Simulation summary

PBEsol predicts that the band of the O-H stretch of weakly hydrogen-bonded OH bonded to Si (the lower in wavenumber of 2 such; one mode per cell) at the reacting site after the step O-SiMe3* + MoO2Cl2 → O-MoO2Cl* + SiMe3Cl (earlier: SiMe3(NMe2) binds at O-H and loses NMe2 as HNMe2) on α-cristobalite SiO2(101) with 4.9 single silanols per nm² (1.6 nm² cell) (remark: such values missed their lab check in r2SCAN+rVV10; the product may have lower forms) has a harmonic wavenumber of 3618 cm-1.
PBEsol at r2SCAN's lattice gives N on O's site next to Sc on Hf's site in HfO2 in Pca21 (charge +2, at a 3-fold site of O, C1 symmetry, local vibrational mode: the only one) (remark: its lab check passed, but had no case like this) a harmonic wavenumber of 934 cm-1.
r2SCAN+rVV10 predicts that the band of the antisymmetric deformation of GeH3 bonded to Si (4 modes per cell) at the reacting site after the step Ge2H6(g) → GeH3* + GeH3* (at two top atoms that face each other across a trough (bare Si and bare Si)) on (110)-oriented silicon with hydrogen surface termination outside the reaction site (1.3 nm² cell) (remark: the product may have lower forms) has a harmonic wavenumber (intensity-weighted mean) of 875 cm-1 and a harmonic wavenumber with D in place of H of 622 cm-1.
PBEsol gives the band of the rock of NH2 bonded to Hf (one mode per cell) at the reacting site after the step N-HfCl2(NH2)* + NH3 → N-HfCl(NH2)2* + HCl (earlier: HfCl4 binds at N-H and loses Cl as HCl, then NH3 replaces the grafted group's Cl with NH2, releasing HCl) on (0001) face of beta-Si₃N₄ carrying 6.0 NH₂ sites and 6.0 NH sites per nm² (1.5 nm² cell) (remark: such values missed their lab check in r2SCAN+rVV10; the product may have lower forms; less sure, as it couples to atoms that were held) a harmonic wavenumber of 632 cm-1.